Computed values

1. O4 Ti1 V1 in P21: r2SCAN+U density 4.44 g/cm³, energy above competing phases 20 meV/atom